Computed values

* Ba₂IrPtO₆ [Fm3̄m, cubic]: TM (remark: not the ground state) theoretical band gap 0.00 eV
* Rh₃PtAl₄ [Pmmm, orthorhombic]: r²SCAN+D3(BJ)+SOC theoretical band gap 0.00 eV
* ScZnRhO₄ [Imma, orthorhombic]: evGW0@r²SCAN theoretical band gap 2.48 eV
* B8 MgTe, biaxially strained by -3% in the (112̄0) plane: HISS+SOC theoretical band gap 1.47 eV [measured: unstrained MgTe (phase not stated): band gap 3.49 eV]
* MnAu₂ [I4/mmm, tetragonal]: TM theoretical band gap 0.00 eV
* BaAl2Te4 [Cccm]: DFT (r2SCAN) theoretical band gap 2.04 eV
* Hg₄ZnSeTe₄ [R3m, rhombohedral]: B3LYP theoretical band gap 0.19 eV
* K3NaSe2 [P-4m2]: HSEsol theoretical band gap 2.79 eV